DFT results

## Fe<sub>52</sub>Co<sub>16</sub>B<sub>32</sub> glass
DFT (r2SCAN) results
remark: a learned potential made the glass
harmonic heat capacity (500 K): 0.550 J/(g K)
harmonic heat capacity (600 K): 0.563 J/(g K)

## amorphous Ge<sub>31</sub>As<sub>11</sub>Sb<sub>16</sub>Se<sub>42</sub>
r²SCAN with HSE06's shift results
remark: a learned potential made the glass
refractive index at 1550 nm: 3.956

## amorphous 57.1SiO<sub>2</sub>·14.3Al<sub>2</sub>O<sub>3</sub>·28.6TiO<sub>2</sub>
r²SCAN+rVV10 results
remark: a learned potential made the glass
harmonic heat capacity (500 K): 0.929 J/(g K)
harmonic heat capacity (600 K): 0.982 J/(g K)

## amorphous Si<sub>42.86</sub>N<sub>57.14</sub> (at.%), silicon-site vanadium, averaged over sites
hybrid DFT (HSE06) results
remark: this method missed its lab check in oxides; a learned potential made the glass; only 1 of 6 sites gave a value
vertical level above valence band (charge -1 to -2): 4.26 eV
vertical level below conduction band (charge -1 to -2): -0.35 eV